Calculated properties

Within r²SCAN + transition-state theory, interstitial H in amorphous In-Ti-O with an In/Ti atomic ratio of 5/1 (remark: a learned potential made the glass; the activation energy is too high, to judge by measurements on In-Ga-Zn oxides) is found to have a standard deviation over samples of the activation energy of the defect's diffusivity at charge +1, 100 to 400 °C of 0.16 eV. Within HSE06 (relaxed in HSE06) + transition-state theory with r²SCAN prefactors, V_O in low-density a-InGaZnO4 (4.75 g/cm³) (remark: a learned potential made the glass; not checked against measurements) is found to have a standard deviation over samples of the activation energy of the defect's diffusivity at charge +2, 100 to 400 °C of 0.16 eV.